Computed values

P21/c Hf$_{0.5}$Zr$_{0.5}$O$_{2}$ with 6.25% of the cations replaced by Sr, charge-balanced by O vacancies at 3.12% site concentration, Hf$_{15}$Zr$_{15}$Sr$_{2}$O$_{62}$ SQS supercell, one configuration, matched to the polar phase's (001) plane at +2% biaxial strain, own lowest-energy orientation by r2SCAN meta-GGA (remark: not checked against measurements) => shortest pseudocubic lattice parameter 5.159 Å, intermediate pseudo-cubic cell parameter 5.170 Å, longest pseudocubic axis 5.396 Å
reaction Mo(CH3NCH2)* → Mo* + CH3NCH2* on Mo/Si-terminated tetragonal MoSi2(110) by r²SCAN+rVV10//rev-vdW-DF2 (remark: this method puts whole depositions too far uphill) => reaction energy at infinite separation of the adsorbed species -0.05 eV
the aqueous cleavage of the Si-O bond of SiH2(SiH3)-OH (a cluster model of silicon) by acid hydrolysis with H3O⁺, 3 further explicit waters, etchant at 1 mol/L, associative path by ωB97M-V/SMD//B3LYP-D4 (remark: this method missed its lab check; in ωB97M-V/SMD it lies below a neighboring minimum, so is no barrier from that side; probably too high, as the hydronium must stay beside the bond) => Gibbs energy of activation for TS1 measured from the separated reactants (Si-O formation and H transfer, 25 °C) 39.9 kJ mol⁻¹, relative Gibbs energy of TS2 (Si-O cleavage and H transfer, 25 °C, separated reactants = 0) 47.2 kJ mol⁻¹
reaction AlH3(N(CH3)3)* → AlH3* + N(CH3)3* on Al-terminated θ-CuAl2(001) precovered with 2.2 hfac per nm², 1.83 nm² cell, hfac: hexafluoroacetylacetonate by harmonic transition-state theory on r²SCAN+rVV10//rev-vdW-DF2 (remark: the same calculation in rev-vdW-DF2 missed its lab check on clean surfaces' barriers; the surface itself rearranges; the layer rearranges into a lower form than its reference; the layer has a lower arrangement that the search missed; counts from the reactant's rearranged layer; the search may have missed a lower arrangement of the layer; no saddle, and the path may rise further; may be too fast, as any rise to the separated fragments isn't counted) => log10(k$_{f}$/s⁻¹) at 200 °C 3.5, log10(k$_{f}$/s⁻¹) at 300 °C 5.5, log10(k$_{f}$/s⁻¹) at 400 °C 6.8
iridium monosilicide (Pnma), V_Si–Br complex, Br adjacent to 6 Ir and 4 Si, including the cost of creating the vacancy, HBr as Br source with H$_{2}$ as by-product, elemental reservoir for the removed Si by r2SCAN meta-GGA (remark: not checked against measurements) => E$_{sol}$ (no ZPE) 4.58 eV, E$_{sol}$ (with ZPE) 4.59 eV
β-Si$_{3}$N$_{4}$(0001) slab terminated by 6.0 NH$_{2}$ and 6.0 NH per square nanometer of surface, Cl atom (in Cl5H5HfN3Si2; bonded to Si; Cl-Si 2.04 Å; one of 4 alike) of the adsorbed product of the step Hf-N-H* + Si2Cl6 → Hf-N-Si(SiCl3)Cl2* + HCl (earlier: HfCl4 binds at N-H and loses Cl as HCl, then NH3 replaces the grafted group's Cl with NH2, releasing HCl (three times); SiCl3 = trichlorosilyl), adsorbate coverage of 0.67 per nm² by r²SCAN on r²SCAN+rVV10 geometries (remark: the product may have lower forms) => Bader charge on Cl in the ground state -0.73 e, Bader charge of Cl with the core hole (hole charge included) 0.02 e, adsorbate Bader electron gain in the core-hole state (overstates charge transfer) 0.11, full span of initial-state Cl 2p3/2 XPS shifts within the set of like atoms (highest − lowest) 0.96 eV
silanol-terminated SiO$_{2}$(101) in the α-cristobalite structure, α$_{OH}$ = 4.9 OH/nm² (single silanols only), reaction O-H* + CrO2Cl2 → O-CrO2Cl* + HCl (first ligand exchange), A = 1.63 nm² per surface cell by r²SCAN+rVV10 => zero-point energy correction to the activation energy from the adsorbed state -0.05 eV, zero-point vibrational contribution to the energy of the activated complex, relative to the separated reactants -0.03 eV, ZPE correction to the adsorption energy of the unreacted adsorbed state 0.02 eV, ΔZPE of reaction (separated reactants → separated products) -0.12 eV
ferroelectric orthorhombic hafnium dioxide, C$_{\mathrm{O}}$-Mg$_{\mathrm{Hf}}$ associate, charge +1, spin 1/2, on the O site with 3 Hf at a mean 2.10 Å, about C1 symmetry, nucleus: Hf with 7 O at 2.10 to 2.29 Å, 2.99 Å from the atom with the most spin by HSE06 hybrid DFT (remark: the electron may be partly the host's own; the isotropic part lacks core polarization) => principal component of A(¹⁷⁷Hf) with the smallest absolute value 34.8 MHz, intermediate-magnitude principal value of the ¹⁷⁷Hf hyperfine tensor 35.1 MHz, principal component of A(¹⁷⁷Hf) with the largest absolute value 40.7 MHz
gas-phase ligand-exchange reaction RhCl(PF3)2 + Al(C2H5)3 → Rh(C2H5)(PF3)2 + Al(C2H5)2Cl by ωB97X-D3(BJ) => length of the newly formed Rh–C bond in the first product 2.06 Å, first-product Mayer bond order for the newly created Rh–C bond 0.81, Hirshfeld stockholder charge on the first product's rhodium atom 0.04 e, length of the newly formed Al–Cl bond in the second product 2.11 Å, Mayer bond index for the Al-Cl bond formed in the second product 1.14, Hirshfeld charge on Al in the second product 0.56 e
single Nb adatom on monolayer WSe$_{2}$ by transition-state theory on PBEsol with r²SCAN+rVV10's prefactor (remark: the same calculation in r2SCAN+rVV10 missed its lab check on barriers; a closer site of lower spin may have been missed; the adatom is metastable, as it's lower once it enters or rearranges the surface) => hopping rate per path in the easiest direction at 25 °C 18 s⁻¹, hopping rate per path in the easiest direction at 100 °C 4100 s⁻¹, hopping rate per path in the easiest direction at 250 °C 2e+06 s⁻¹, hopping rate per path in the easiest direction at 400 °C 6.1e+07 s⁻¹
ordered Mg$_{0.25}$Zn$_{0.75}$Se (P$\bar{4}$3m), Bi$_{\mathrm{Zn}}$ defect, ordered alloy, under the most favorable growth conditions for the defect, Δμ_Bi = 0 eV and Δμ_Zn = -0.99 eV relative to the elemental phases by r²SCAN with HSE06 band edges (remark: not converged with the cell's size; an unsure finite-size correction; not checked against measurements) => formation energy at the VBM for charge state +3 0.41 eV
anatase (titanium(IV) oxide), Sn$_{\mathrm{Ti}}$ defect, spin-polarized, total moment 1 μB at charge state +1 and 0 μB at charge state 0 by r2SCAN meta-GGA (remark: one charge would lose its carrier to a band; such values missed their lab check) => energy of the effective phonon mode at charge +1, 1D configuration coordinate for the +1/0 transition 30 meV, energy released on relaxing charge state 0 from the equilibrium geometry of charge state +1 to its own 0.96 eV, Huang–Rhys factor in charge state 0, starting from the geometry of charge state +1 20, energy of the effective phonon mode at charge 0, 1D configuration coordinate for the +1/0 transition 41 meV, 0 K emission peak width (FWHM) for capture of a CBM electron by the +1 charge state 0.57 eV
rutile-structured TiO$_{2}$ with 2 lanthanum substituted for titanium and 2 interstitially incorporated lithium per 8 formula units, energetically preferred among sampled configurations, mechanically free, P1 structure by r²SCAN+rVV10 (remark: not checked against measurements; the rutile cell is partly reconstructed; another form of the cell is lower in this method) => O weight at the valence band maximum (VBM) 0.96, fractional contribution of titanium to the conduction band edge 0.93, fractional contribution of oxygen to the conduction band edge 0.06
amorphous gallium-zinc oxide (1:5 Ga:Zn), O atom (neighbours Zn at 1.80 Å (which has 3 O), Ga at 1.91 Å (4 O), Zn at 2.08 Å (4 O); 2.21 Å from the defect) at an O vacancy (charge +2; the missing O was bonded to 1 Ga and 3 Zn; nearest metals Ga at 2.0 Å, Zn at 2.1 Å, Zn at 2.6 Å, Zn at 2.7 Å and Ga at 3.2 Å) by HSE06 on r²SCAN geometries (remark: such values missed their lab check; a learned potential made the glass) => ¹⁷O quadrupole coupling C_Q (eQV_zz/h) 4.79 MHz, quadrupolar asymmetry 0.66
β-gallia, Be$_{\mathrm{Ga}}$ defect, at the Ga site with 4 O neighbors (average distance 1.84 Å), spin moment 2 μB in the +1 charge state and 1 μB in the 0 charge state by HISS (remark: the same atoms are lower as another defect; from an extrapolated curve; such barriers missed their lab check, and real ones can be far lower) => ΔE$_{b}$ for electron capture, q = +1 (classical, from potential energy curves along the configuration coordinate) 1.24 eV
elementary step CH$_{3}$C(CH)OH* → CH$_{3}$C(CH)O* + H* at the Al/Ru-terminated (110) surface of RuAl by harmonic transition-state theory on r²SCAN+rVV10//rev-vdW-DF2 (remark: the same calculation in rev-vdW-DF2 missed its lab check on barriers; the slab's lower magnetic state isn't used) => log10(k$_{f}$/s⁻¹) at 200 °C 7.9, log10(k$_{f}$/s⁻¹) at 300 °C 8.8, log10(k$_{f}$/s⁻¹) at 400 °C 9.4, log10(k$_{rev}$/s⁻¹) at 300 °C, per site at unit coverages -1.3